{"compound": "amorphous HfO2 with 6.7 OH/nm²", "system": "reaction C11H19O2* + H* → Hthd at a full inhibitor layer of 2,2,6,6-tetramethyl-3,5-heptanedione (enol) (bound by Hthd + OH* → C11H19O2* + H2O; 1.7 per nm²), 1.19 nm² of surface per supercell", "method": "transition-state theory on HSE06-D3(BJ)//r²SCAN+rVV10", "remark": "r2SCAN+rVV10 missed its lab check on layers' densities and losses; one patch of a glass that a learned potential made", "forward Arrhenius activation energy at 250 °C [eV]": 1.27, "log10 k_fwd (k_fwd in s⁻¹) at 250 °C": 0.7, "log kb (base 10, backward reaction, s⁻¹) at 250 °C": 10.7, "Arrhenius desorption energy E_des of the gaseous product, T = 250 °C [eV]": 0.80, "log10 of the desorption rate constant of the gaseous product in s⁻¹ at 250 °C": 10.9}
{"compound": "amorphous Al2O3 with 7.2 OH/nm²", "system": "reaction C3H9OSi* + H* → C3H10OSi at a full inhibitor layer of hexamethyldisilazane (bound by SiMe3(NHSiMe3) + H* → SiC3H9* + SiC3H11N; 2.7 per nm²), 1.11 nm² of surface per supercell", "method": "transition-state theory on ωB97M-V//r²SCAN+rVV10", "remark": "r2SCAN+rVV10 missed its lab check on layers' densities and losses; one patch of a glass that a learned potential made; the slab has a lower form", "forward Arrhenius activation energy at 250 °C [eV]": 0.45, "log10 k_fwd (k_fwd in s⁻¹) at 250 °C": 8.7, "log kb (base 10, backward reaction, s⁻¹) at 250 °C": 11.5, "Arrhenius desorption energy E_des of the gaseous product, T = 250 °C [eV]": 1.08, "log10 of the desorption rate constant of the gaseous product in s⁻¹ at 250 °C": 8.3}
{"compound": "bare (111) face of copper", "system": "reaction C6H13S* → C6H13* + S* at a full inhibitor layer of hexanethiol (bound by HexSH → C6H13S* + ½ H2; 6.1 per nm²), 1.48 nm² of surface per supercell", "method": "transition-state theory on r²SCAN+rVV10", "remark": "this method missed its lab check on layers' densities and losses", "forward Arrhenius activation energy at 250 °C [eV]": 1.53, "log10 of the forward Arrhenius prefactor in s⁻¹ at 250 °C": 13.0, "log10 k_fwd (k_fwd in s⁻¹) at 250 °C": -1.7, "log10 of the one-way (forward) rate per site in s⁻¹ at 250 °C, with no reverse reaction": -1.7}